monoclinic zirconia (space group No. 14), F-H pair (F_O–H_i), charge +1, spin 1/2, on the O site with 3 Zr at a mean 2.09 Å, about C1 symmetry, nucleus: Zr with 7 O at 2.08 to 2.25 Å, 3.25 Å from the atom with the most spin; DD-PBE0 on HSE06 geometries (remark: hardly checked against measurements for such a metal; this charge is never the stable one; much of the isotropic part may be the PAW potential's error; the isotropic part is numerically unsure by about 3 MHz; the orbital term is left out, and may be large; the isotropic part lacks core polarization); isotropic ⁹¹Zr hyperfine coupling a: 21.8 MHz
HfZrO4 (space group Pc), N on O's site, polar orthorhombic phase, Hf and Zr in alternate (001) planes, charge +2, spin 1/2, on the O site with 2 Hf and 1 Zr at a mean 2.11 Å, about C1 symmetry, nucleus: Zr with 6 O at 2.05 to 2.23 Å and 1 N at 2.22 Å, 2.22 Å from the atom with the most spin; r²SCAN on HSE06 geometries (remark: the isotropic part is numerically unsure by about 3 MHz; the isotropic part lacks core polarization; in a test radical the isotropic part was over 25% off the all-electron value); isotropic ⁹¹Zr hyperfine coupling a: 7.77 MHz